{"formula": "ZrNiCuSi2", "sg": "I-4m2, #119", "xc": "BLYP", "average volume per atom [A^3/atom]": 14.8}
{"formula": "Ti3Sn", "sg": "Pm-3m, #221", "case": "(001) biaxial strain, ε = -1.6%", "xc": "HSE06", "calculated band gap [eV]": 0.00}
{"formula": "ZnHfO3", "sg": "R-3, #148", "xc": "HSE06", "calculated band gap [eV]": 5.65}
{"formula": "HfPtNiSi2", "sg": "I-4m2, #119", "xc": "PBEsol", "formation energy [eV per atom]": -0.82}
{"formula": "Ir7Cu", "sg": "Fm-3m, #225", "xc": "GFN1-xTB (tight binding)", "wavenumber of the lowest-lying optical phonon at the Brillouin zone centre (negative if imaginary) [cm⁻¹]": 59.11}
{"formula": "LaAlWO6", "sg": "P312, #149", "xc": "PBEsol", "wavenumber of the lowest-lying optical phonon at the Brillouin zone centre (negative if imaginary) [cm⁻¹]": 101.7, "average ε∞": 4.523, "directionally averaged long-wavelength refractive index": 2.127}
{"formula": "La2Fe2Si2C", "sg": "C2/m, #12", "xc": "r2SCAN", "average volume per atom [A^3/atom]": 17.8}
{"formula": "ordered Sc0.5In0.25Al0.25N", "sg": "P4mm, #99", "xc": "GW (G0W0@r²SCAN)", "calculated band gap [eV]": 1.51}